## Ag2Al2STe3 (C2)
HSE06 results
calculated electronic band gap: 2.14 eV

## LiLa2CuO2S2 (P-4m2), (100) biaxial strain, ε = -1.6%
GW (G₀W₀@HSE06) results
calculated electronic band gap: 3.47 eV

## orthorhombic Ag3Sn, (001) biaxial strain, ε = -1%
WC results
calculated electronic band gap: 0.00 eV
expt.: unstrained Ag3Sn (Pmmn): band gap 0 eV (a metal, no gap)

## InGaAlN3 (Cm), +0.8% biaxial strain in the (010) plane
PBEsol results
calculated electronic band gap: 1.13 eV

## In4N3As (P3m1), under uniaxial strain of -3.6% in the [0001] direction
HSE06 results
calculated electronic band gap: 0.00 eV

## Sc3GaAlN5 (I4mm), on the lattice of Sc3InAlN5
HSE06 results
calculated electronic band gap: 1.52 eV

## Ta3S (Pm-3n)
HSE06 results
calculated electronic band gap: 0.00 eV

## SrSi4O9 (C2)
DSH results
calculated electronic band gap: 8.74 eV